First-principles data

At the HSEsol level, monoclinic BiVAs2Cl2 [Pm] shows a net moment of 0.33 μB per atom.

According to PET-MAD-S 1.6 (machine-learned potential), rhombohedral PdAu [R-3m] (+2.25% biaxial strain parallel to (10-10), zero out-of-plane strain) has an energy relative to the unstrained cell of 14.95 meV/atom and a mean in-plane stress, positive in tension of 6.166 GPa.